Computed values

We ran r2SCAN meta-GGA on Cr$_{2}$Mn$_{3}$S$_{8}$ in Imm2, no. 44 and found that its density is 3.55 g/cc, its energy relative to the most stable decomposition products is 20 meV per atom, its cohesion energy is 4.04 eV per atom and its density of states at the Fermi energy is 0.02 per eV per atom.